RPBE on rescaled rev-vdW-DF2 geometries run on Ni_Co in CoAl(110) (Al/Co-terminated, site depth 4.1 Å) (remark: the same calculation in rev-vdW-DF2 missed its lab check on pure metals) finished: substitution energy (Ni taken from ferromagnetic solid Ni, Co returned to ferromagnetic solid Co) = -0.05 eV
rev-vdW-DF2 run on Br in place of one Ta atom 2.2 Å below the Ta(110) surface (remark: this method missed its lab check on pure metals) finished: substitution energy (Br taken from gaseous HBr minus ½ H2, Ta returned to solid Ta) = 2.58 eV, segregation energy (from the like site 4.6 Å deep, negative if this site is favored) = 0.46 eV
rev-vdW-DF2 run on substitutional Al on the Rh site 0.8 Å below the Si-terminated (011) surface of MnP-type RhSi, c > a > b cell setting (remark: this method missed its lab check on pure metals) finished: substitution energy (Al taken from solid Al, Rh returned to solid Rh) = 1.04 eV, segregation energy (from the like site 3.3 Å deep, negative if this site is favored) = -0.37 eV
BEEF-vdW on rescaled rev-vdW-DF2 geometries run on Al(111) with one Al atom 2.4 Å below the surface replaced by In (remark: the same calculation in rev-vdW-DF2 missed its lab check on pure metals) finished: substitution energy (In taken from gaseous InH3 minus 3/2 H2, Al returned to solid Al) = -1.15 eV, segregation energy (from the like site 4.7 Å deep, negative if this site is favored) = -0.05 eV